DFT results

GeCu3O4 (Pc)
functional: SevenNet-0 (machine-learned potential)
bulk modulus: 65 GPa

CoNi4 (R-3m)
functional: PBEsol+DMFT
highest long-lived on-site d-electron moment in the paramagnetic (PM) phase: 0.931 μ_B
max. instantaneous d moment: 1.653 μ_B
effective mass enhancement: 2.232

ZrCo3Ge4 (Pm)
functional: optPBE-vdW
average DOS within approximately ±0.2 eV of the Fermi level: 0.637 states/eV per atom

InAl5P3Sb3 (P3m1)
functional: LDA
average DOS within approximately ±0.4 eV of the Fermi level: 0.075 states/eV per atom